First-principles data

Calculations on monoclinic Mn<sub>2</sub>TaTe<sub>6</sub> [C2/m] with r2SCAN+rVV10 yield a K<sub>0</sub> of 33 GPa.
With r2SCAN+rVV10, we obtain for tetragonal AsLa<sub>5</sub>NSb<sub>2</sub> [P4/mmm] a nearest-neighbour La–N distance of 2.38 Å, a nearest-neighbour La–As distance of 2.90 Å and a nearest-neighbour La–Sb distance of 3.40 Å.
With r2SCAN+U+rVV10, we obtain for orthorhombic Cl<sub>5</sub>LiTl<sub>2</sub>V [Cmc2<sub>1</sub>] a V<sub>zz</sub>(Li) of 0.103 ×10²¹ V/m², an EFG asymmetry parameter η at the Li site of 0.63, a size of the Li NMR quadrupolar coupling C<sub>Q</sub> of 0.100 MHz, a position of the highest-frequency peak in the lithium NQR spectrum of 0.053 MHz, a V<sub>zz</sub>(V) of -1.43 ×10²¹ V/m² and an EFG asymmetry parameter η at the V site of 0.71.
Calculations on tetragonal Au<sub>2</sub>BaBi<sub>2</sub> [P4/nmm] with r2SCAN+rVV10 yield a real part ε<sub>1</sub> of the complex permittivity for 633 nm light of -0.46 and an ε″(633 nm) of 20.